r2SCAN+D3(BJ) run on CuAgN2C2O2 [C2/m] finished: volume = 14.1 Å³ per atom